Computed values

Calculations on MoSbF₆ [P3] with PBEsol+DMFT (remark: not the ground state) yield a largest lasting moment of a d shell in the paramagnet of 2.874 μB and a largest instantaneous moment of a d shell of 2.967 μB. Calculations on V2OF5 [C2] (-3.6% biaxial strain in the (001) plane) with DFT-r2SCAN yield a spin polarisation near the Fermi level of 100 %, a largest spin moment on one atom of 1.533 μB and a mean in-plane stress, positive in tension of -1.590 GPa. With DFT-PBEsol, we obtain for VBBiO [P4/nmm] a density of states within about 0.2 eV of the Fermi level of 0.460 states/eV per atom, a spin polarisation near the Fermi level of 34.93 % and a largest spin moment on one atom of 1.628 μB. With DFT-HSE06, we obtain for Sr2SnH8 [C2/m] (+1% biaxial strain in the (001) plane) a theoretical band gap of 3.1 eV. With rev-vdW-DF2, we obtain for PbC₂O₄ [C2/c] a theoretical band gap of 2.8 eV. Calculations on SnMgCl₆ [P312] with PBEsol+D3 yield an energy of formation of -1.4 eV/atom. With OFR2, we obtain for BiIrRbO₆ [P312] a net moment of 0.1 μB/atom. With PBEsol+SOC, we obtain for SnMnTl₂Te₄ [I-42m] a largest spin moment on one atom of 4.195 μB and a largest orbital moment on one atom, in size of 0.035 μB. Calculations on Ag2CdBr2I2 [P1] with DFT-r2SCAN yield a theoretical band gap of 2.2 eV. Calculations on Ba3Sr2Nb4O15 [P3m1] with DFT-r2SCAN yield an energy of formation of -3.3 eV/atom. With PET-MAD-S 1.6+D3(BJ) (machine-learned potential), we obtain for C₇H₇NO₃S [P-1] (at 4 gigapascals) a lowest optical phonon at the zone centre (negative if imaginary) of 76.89 cm⁻¹. With DFT-r2SCAN, we obtain for Cu₄RbFr₃ [Pmmm] a volume of 40 Å³/atom. With DFT-PBEsol, we obtain for MoW₄Ta₂ [R-3m] (+2.4% uniaxial deformation along [0001], cell otherwise fixed) a density of states within about 0.2 eV of the Fermi level of 0.381 states/eV per atom, an energy relative to the unstrained cell of 11.17 meV/atom and a uniaxial stress, positive in tension of 8.950 GPa. With DFT-PBEsol, we obtain for Cr4AgZnS8 [F-43m] a density of states within about 0.4 eV of the Fermi level of 0.357 states/eV per atom, a spin polarisation near the Fermi level of 87.90 %, a shear modulus (Hill average) of 29.85 GPa, a Young's modulus (Hill average) of 81.27 GPa, an elastic constant C11 of 130.1 GPa and an elastic constant C12 of 81.50 GPa. With evGW0@r2SCAN, we obtain for ordered PbHgSe₀.₅Te₁.₅ [P-4m2] a theoretical smallest direct gap of 1.319 eV. Calculations on ordered AlAs₀.₇₅Sb₀.₂₅ [P-4m2] with PET-OMAD-S (machine-learned potential) yield a shear modulus (Hill average) of 33.27 GPa, a Young's modulus (Hill average) of 84.52 GPa, an elastic constant C11 of 110.4 GPa, an elastic constant C12 of 26.66 GPa, an elastic constant C13 of 46.68 GPa and an elastic constant C33 of 91.28 GPa. With TM, we obtain for Bi₂RuKO₆ [R3] (remark: doubtful) a median energy of the optical transitions of 3.292 eV. Calculations on SiTe₃ [P4/mmm] with MACE-MPA-0 (machine-learned potential) yield a shear modulus (Hill average) of 15.06 GPa, a Young's modulus (Hill average) of 39.83 GPa, an elastic constant C11 of 58.62 GPa, an elastic constant C12 of 45.39 GPa, an elastic constant C13 of 9.10 GPa and an elastic constant C33 of 92.53 GPa. With DFT-PBEsol, we obtain for ZnCdHg3S2Te3 [Pm] (+1% biaxial strain in the (001) plane) a volume of 30 Å³/atom. Calculations on RuV₅ [P4/mmm] with SCAN (remark: doubtful: it includes the strain energy of another functional's geometry) yield an energy of formation of -0.3 eV/atom. With DFT-r2SCAN, we obtain for Ni₂MnP [P4/mmm] an energy of formation of -0.3 eV/atom. Calculations on Mg2CuHg3O6 [C2/m] with DFT-PBEsol yield an energy of formation of -1.2 eV/atom. Calculations on Cd₄Al₂Sr₃ [C2/m] (in the Sr₃Al₂Sn₄ lattice) with DFT-r2SCAN yield a density of states within about 0.2 eV of the Fermi level of 0.482 states/eV per atom. With HISS, we obtain for NbS [P-6m2] (+1.5% uniaxial deformation along [1-100], cell otherwise fixed) a theoretical band gap of 0.0 eV. With DFT-PBEsol, we obtain for Fr4CdP2 [R-3m] a shear modulus (Hill average) of 6.10 GPa, a Young's modulus (Hill average) of 15.95 GPa, an elastic constant C11 of 23.23 GPa, an elastic constant C12 of 9.55 GPa and an elastic constant C13 of 6.90 GPa. With rSCAN, we obtain for AuMgP [P6₃/mmc] a theoretical band gap of 0.0 eV. Calculations on RhLaSiP [P4/nmm] with PET-OMat-S (machine-learned potential) yield a lowest optical phonon at the zone centre (negative if imaginary) of 67.84 cm⁻¹. Calculations on C₁₈H₄I₄N₄S₄ [P-1] with r2SCAN+D4+SOC (remark: doubtful: it includes the strain energy of another functional's geometry) yield an energy of formation of 0.1 eV/atom. With DFT-r2SCAN, we obtain for CuFeBr2I2 [P1] (+1% biaxial strain in the (001) plane) a net moment of 0.0 μB/atom. With DFT-HSE06, we obtain for Al₅Rh₂Ti [Cm] (in the TiNi₂Al₅ lattice) a theoretical band gap of 0.0 eV. With DFT-r2SCAN, we obtain for Sn₄Fe [P4/mcc] (remark: doubtful) a density of states within about 0.4 eV of the Fermi level of 0.466 states/eV per atom. With DFT-PBEsol, we obtain for Ti₃Sr₂BaO₉ [P4/mmm] (biaxial ε_∥ = +0.5%, (100) plane) a volume of 12 Å³/atom.